First-principles data

At the optB88-vdW//rev-vdW-DF2 level, NH3 adsorbed on Ru/Si-terminated CsCl-type RuSi(110) precovered with 6.2 N per nm² (simulation cell of 0.97 nm² in the surface plane) (remark: the same calculation in rev-vdW-DF2 missed its lab check on clean surfaces; the surface itself rearranges) shows an adsorption energy (negative if bound) of -1.37 eV and a change in adsorption energy from the clean surface (positive if weaker) of -0.41 eV.